According to DFT (PBE), CoTa4 in P2_13, cubic has a mean atomic volume of 16.9 Å³ per atom.

According to r2SCAN meta-GGA, Y13Co6 in Im-3 has a calculated density of 5.18 g/cm³, a decomposition energy (negative if stable) of 75 meV atom⁻¹, a crystal binding energy relative to isolated atoms of 4.31 eV/atom and a density of states at the Fermi level of 0.85 per eV per atom.

At the GW (G0W0@r2SCAN) level, rubidium germanium bromide in R3m, rhombohedral (start: r²SCAN) shows a calculated band gap Eg of 1.87 eV. As measured, RbGeBr3 (perovskite) has a band gap of 2.74 eV.

According to r2SCAN meta-GGA, Be2CuPd in P4/mmm, tetragonal has a net spin moment of 0.00 μB/atom.

According to r2SCAN meta-GGA, Cs4Li2RuP4 in P-42m has a heat of formation of -0.49 eV/atom.

At the r2SCAN meta-GGA level, Th2Cu2ZnGe in P-6m2 shows a G-modulus of 34 GPa and a Young modulus of 91 GPa.

According to HSE06 hybrid DFT, sodium metaborate in Cmc2_1, orthorhombic has a calculated minimum direct energy gap of 6.15 eV.

According to HSE06 hybrid DFT, Ag2CuNbSe4 in I-4 has a calculated minimum direct energy gap of 1.33 eV.

At the r2SCAN+rVV10 level, ordered SnSe0.5S1.5 in Pm, monoclinic shows a heat of formation of -0.49 eV/atom.

At the r2SCAN meta-GGA level, silicon pyrophosphate in P2_1/c, monoclinic shows a calculated density of 3.56 g/cm³, a decomposition energy (negative if stable) of 63 meV atom⁻¹ and a crystal binding energy relative to isolated atoms of 5.58 eV/atom. As measured, it has a density of 3.046 g/cm³ (AIII, monoclinic, single crystal, X-ray density, X-ray diffraction).

According to r2SCAN+rVV10, LuLiO2 in R-3m, rhombohedral has a calculated density of 7.83 g/cm³, a decomposition energy (negative if stable) of 72 meV atom⁻¹ and a crystal binding energy relative to isolated atoms of 6.13 eV/atom.

According to HSE06 hybrid DFT, SbSI in R-3m has a calculated minimum direct energy gap of 1.75 eV. Experimentally, SbSI (phase not stated) has a smallest direct gap of 2.03 eV (thermoabsorption).

At the r2SCAN meta-GGA level, VLaBa2O6 in Cmc2_1, orthorhombic (spin polarization neglected) shows a calculated density of 5.06 g/cm³ and a crystal binding energy relative to isolated atoms of 6.18 eV/atom.

At the r2SCAN meta-GGA level, Cd3LiCsO4 in C2/m, monoclinic shows a calculated density of 6.25 g/cm³, a decomposition energy (negative if stable) of 42 meV atom⁻¹ and a crystal binding energy relative to isolated atoms of 3.21 eV/atom.

According to r2SCAN meta-GGA, Sc2PtBe in Fm-3m has a net spin moment of 0.00 μB/atom.

At the r2SCAN meta-GGA level, Al3Pa in I4/mmm, tetragonal shows a G-modulus of 54 GPa and a Young modulus of 135 GPa.

At the LAK level, MgLiP in Fddd, orthorhombic shows a heat of formation of -0.85 eV/atom.

According to r2SCANh, Ba2S2O7 in Pm, monoclinic has a calculated band gap Eg of 5.03 eV.

At the r2SCAN meta-GGA level, Lu2AsO2 in Ibam shows a calculated density of 8.61 g/cm³, a decomposition energy (negative if stable) of 105 meV atom⁻¹ and a crystal binding energy relative to isolated atoms of 6.36 eV/atom.

At the a learned potential, which relaxed it where DFT didn't level, Hf2Ge2N5 in P-3m1, trigonal shows a volume of the structure optimised with an ML potential alone of 11.80 Å³ per atom, a ML-potential formation energy at its own relaxed geometry of -0.908 eV/atom and a ΔE_hull from MLFF-only structural relaxation of 96 meV atom⁻¹.

According to r2SCAN meta-GGA, Fe2BaOSe2 in P4/mmm, tetragonal has a net spin moment of 0.00 μB/atom.

According to r2SCAN+U, FeNaO3 in Fd-3m, cubic has a calculated density of 3.73 g/cm³.

According to DFT (PBE), Re2O5 in C2/c has a mean atomic volume of 11.5 Å³ per atom.

According to r2SCAN+U, Cr2ClF5 in Pmn2_1, orthorhombic has a net spin moment of 0.00 μB/atom.